Computed values

## Al-precovered Ru(10-15) (5.9 Al per nm²) with adsorbed Al(CH3)3, surface cell area 1.35 nm²
r2SCAN+rVV10//rev-vdW-DF2 results
remark: the same calculation in rev-vdW-DF2 missed its lab check on clean surfaces; an adsorbed state may be short-lived; it may split as it lands; the clean surface was searched harder than the layer
change in adsorption energy from the clean surface (positive if weaker): 0.80 eV